* In4NAs3 (Amm2), biaxially strained by -1.5% in the (001) plane: MS2 theoretical band gap 0.0 eV
* Ta3NbPd8 (C2/m): PET-OMat-S (machine-learned potential) volume 16 Å³/atom
* Mo3WO12 (Pm): DFT (PBEsol) (remark: doubtful: the cell and its end members may not have kept one structure) energy of mixing from WO3 and MoO3 in the Pbcm structure 2.069 meV/atom
* HfV2In4 (I4/mmm): DFT (PBEsol) energy of formation 0.1 eV/atom
* IrCuIn4 (P4/mmm): r²SCAN+rVV10 density of states within about 0.2 eV of the Fermi level 0.457 states/eV per atom
* Ir4Pt2NiRhAl4 (I4mm): DFT-LDA energy of formation -0.6 eV/atom
* cubic RbMgCl3, biaxially strained by +0.5% in the (110) plane: AK13 theoretical smallest direct gap 7.029 eV
* Zn3Te2O (Cmc21): r²SCAN+rVV10 energy of formation -0.8 eV/atom
* Al2Y (I4/mmm): WC+SOC density of states within about 0.2 eV of the Fermi level 0.737 states/eV per atom
* Ba2IrZnN (P4/mmm), under uniaxial strain of +2% in the [110] direction, other dimensions fixed: N12 theoretical band gap 0.0 eV
* BaZnInGa2 (Imm2): DFT-LDA density of states within about 0.2 eV of the Fermi level 0.355 states/eV per atom
* TaAsP (P-1): r²SCAN+D3(BJ)-ATM volume 17 Å³/atom
* PbCdSSe (C2/m): DFT-LDA energy of formation -0.5 eV/atom
* Cu3Au2Sn (C2/m): PET-OMAD-S (machine-learned potential) (remark: without LO-TO splitting) top optical phonon 186 cm-1
* In3Al2P3As2 (R3m): PET-OMat-S (machine-learned potential) elastic constant C44 29.87 GPa, Poisson's ratio (Hill average) 0.268, Vickers hardness (empirical estimate) 5.084 GPa, longitudinal speed of sound in a polycrystal 5.014 km/s, transverse speed of sound in a polycrystal 2.825 km/s, elastic Debye temperature 319.0 K
* gamma′-Ni3Al (Pm-3m), biaxially strained by +0.8% in the (001) plane: MACE-MPA-0 (machine-learned potential) (remark: without LO-TO splitting) top optical phonon 303 cm-1
* Ti2Ag (I4/mmm), under uniaxial strain of +2% in the [100] direction, other dimensions fixed: GAM theoretical band gap 0.0 eV
* 9R-BaRuO3 (R-3m), under uniaxial strain of -3.6% in the [11-20] direction, other dimensions fixed: DFT (PBEsol) lowest optical phonon at the zone centre (negative if imaginary) 47.58 cm⁻¹
* TiIrRuSn (I-4m2): r²SCAN+rVV10 volume 15 Å³/atom
* GeSbTe3 (R3m), uniaxial [1-100] strain of -1.6%: rVV10 theoretical band gap 0.0 eV
* IrRhPt10 (C2/m): PET-OMAD-S (machine-learned potential) transverse speed of sound in a polycrystal 1.893 km/s, elastic Debye temperature 259.1 K
* KLiO2 (P63/mmc): DFT (PBEsol) static permittivity 8
* RaPdBr6 (R-3m): SOGGA volume 29 Å³/atom
* BaPd2Ge (R-3m): optB88-vdW (remark: doubtful) mean Fermi velocity 5.531 10⁵ m/s